Simulation summary

Compound  Symmetry  Case  Method  Remark  Result
amorphous HfO2 with 6.7 OH groups/nm²  -  surface O atom (bonded to 3 Hf, and to Ti of the adsorbate; 2.7 Å below the adsorbate-free surface's top heavy atom) beside intact adsorbed Ti(OMe)4, areal coverage of 0.84 per square nanometer  r²SCAN on r²SCAN+rVV10 geometries  one small patch, and a learned potential made the glass; a bond of the surface opens  Bader charge of O (ground state) -1.32 e; Bader charge of O (with the core hole, counting its charge) -0.81 e
hydroxylated α-Al2O3(0001), with 15.3 bridging OH per nm²  -  surface O atom (bonded to 2 Al, and to Si of the adsorbate; level with the adsorbate-free surface's top heavy atom; one of 2 alike) beside the adsorbed product of the step O-H* + O-SiH(NMe2)2* → (O)2SiH(NMe2)* + HNMe2 (earlier: SiH(NMe2)3 binds at O-H and loses NMe2 as HNMe2), coverage 0.73 per nm²  r²SCAN on r²SCAN+rVV10 geometries  the product may have lower forms  Bader charge of O (ground state) -1.64 e; Bader charge of O (with the core hole, counting its charge) -0.93 e; range of the initial-state O 1s shifts over the like atoms (highest less lowest) 0.13 eV
bare hexagonal La2O3(0001)  -  surface O atom (bonded to 4 La; 0.8 Å below the adsorbate-free surface's top heavy atom; one of 2 alike) beside reacted NF3 (split into NO (with O from the slab, on La and O) and 3 × F (on La)), coverage 0.83 per nm²  r²SCAN on r²SCAN+rVV10 geometries  other products may be lower; a little less sure, as it converged slowly  Bader charge of O (with the core hole, counting its charge) -0.84 e
hafnium zirconate  Pc  complex formed by Ta replacing Hf and Si replacing Hf, -1 charge state, polar o-phase, Hf and Zr ordered on alternate (001) planes  r2SCAN  -  Bader charge of O (one atom 1.4 Å from the defect's centre) -1.26 e; Bader charge of O (one atom 1.6 Å from the defect's centre) -1.26 e; Bader charge of O (one atom 2.1 Å from the defect's centre) -1.48 e; Bader charge of O (one atom 2.6 Å from the defect's centre) -1.32 e; Bader charge of O (one atom 2.7 Å from the defect's centre) -1.47 e; Bader charge of Zr (one atom 2.8 Å from the defect's centre) 2.66 e
α-cristobalite SiO2(101) with 4.9 Q³ silanols/nm²  -  O atom (in a molecule with no bond to the surface; bonded to C and Sb; accepting an H bond from O; one of 3 alike) of intact adsorbed Sb(OEt)3, areal coverage of 0.61 per square nanometer  r²SCAN on r²SCAN+rVV10 geometries  less sure, as electrons probably drifted into a level that the hole pulls down  Bader charge of O (with the core hole, counting its charge) -0.71 e; adsorbate's gain of Bader electrons with the core hole (which overstates the charge transfer) 0.10
hydroxylated monoclinic ZrO2 (-111) facet with 4.5 μ-OH groups per nm²  -  surface O atom (bonded to 3 Zr, and to Zr of the adsorbate; 1.0 Å below the adsorbate-free surface's top heavy atom; one of 2 alike) beside the adsorbed product of the step O-H* + O-Zr(NMe2)3* → (O)2Zr(NMe2)2* + HNMe2 (earlier: Zr(NMe2)4 binds at O-H and loses NMe2 as HNMe2), areal coverage of 0.75 per square nanometer  r²SCAN on r²SCAN+rVV10 geometries  the product may have lower forms  Bader charge of O (ground state) -1.36 e; Bader charge of O (with the core hole, counting its charge) -0.84 e; range of the initial-state O 1s shifts over the like atoms (highest less lowest) 0.14 eV
hydroxylated wurtzite ZnO(10-10) slab with surface densities of 3.0 terminal OH, 3.0 bridging OH and 3.0 H2O per nm²  -  surface O atom (bonded to Zn, and to Si of the adsorbate; accepting 2 H bonds from O; 0.1 Å above the adsorbate-free surface's top heavy atom) beside the adsorbed product of the step O-H* + SiH2Cl2 → O-SiH2Cl* + HCl, areal coverage of 0.75 per square nanometer  r²SCAN on r²SCAN+rVV10 geometries  the product may have lower forms  Bader charge of O (ground state) -1.50 e; Bader charge of O (with the core hole, counting its charge) -0.88 e
cubic Y2O3  Ia-3  Zr on Y's site next to a vacancy of Y, charge -2, on the Y site with 6 O at 2.28 Å and the Y site with 6 O at 2.25 to 2.33 Å, atom: O with 3 Y at 2.13 to 2.24 Å, 2.6 Å from the defect  r2SCAN  -  Bader charge of O (ground state) -1.42 e; change in the Bader charge of O (from the perfect crystal) 0.05 e